Computed values

DFT-PBE gives rhombohedral Fe₄O₃S₃ (R32) (remark: not the ground state; doubtful: the run may have ended in a false, metastable or unconverged electronic or spin state) a total magnetic moment per atom of 1.0 Bohr magnetons per atom.
In experiments on YPb3 (Pm-3m), the band gap is 0 eV (L1_2, a metal, no gap). optB88-vdW gives cubic YPb₃ (Pm3̄m) a calculated energy band gap of 0.0 eV.
PET-OMat-S (machine-learned potential) gives hexagonal ordered Ta₀.₅Nb₀.₅P (P6̄m2) a lowest Γ-point phonon frequency excluding acoustic modes (imaginary reported as negative) of 74.11 1/cm.
PET-OMAD-S (machine-learned potential) gives rhombohedral VWCO (R3m) an average volume per atom of 10 A^3/atom.
DFT-HSE06 predicts that trigonal BeCdO₂ (P3m1) has a calculated energy band gap of 0.5 eV.
PBE+U gives monoclinic NiTi₂As₂O₁₀ (P2₁/c) a largest atomic spin magnetic moment of 1.800 Bohr magnetons.
PBE+U predicts that orthorhombic KMnF₅ (Cmce) has a largest atomic spin magnetic moment of 2.950 Bohr magnetons.
PBE+U predicts that orthorhombic Ba₂Cu₂VO₅ (Cmmm) has a total magnetic moment per atom of 0.2 Bohr magnetons per atom.
DFT-PBEsol predicts that V4C3Si (P63/mmc) has an electronic DOS in a window of about ±0.4 eV centered on the Fermi energy of 0.576 states/eV per atom, a VRH shear modulus G of 161.2 GPa, a modulus of elasticity (Hill average) of 400.4 GPa, an elastic modulus C11 of 452.1 GPa, an elastic modulus C12 of 162.6 GPa and an elastic modulus C13 of 167.4 GPa.
DFT-PBEsol predicts that monoclinic TaNbO₅ (P2₁/m) ([001], [010] shear strain component = +2.25%) has an average distance from each atom to its closest neighbor of 1.886 Å, a shortest O–neighbor distance in the first coordination shell of 1.799 Å and a maximum distance from O to its first-shell neighbors of 2.193 Å.
DFT-PBE predicts that rhombohedral ordered Ge₀.₇₅Si₀.₂₅ (R3m) has a lowest Γ-point phonon frequency excluding acoustic modes (imaginary reported as negative) of 65.75 1/cm.
optB86b-vdW gives Pt2GeSi (P21/m) a calculated energy band gap of 0.0 eV.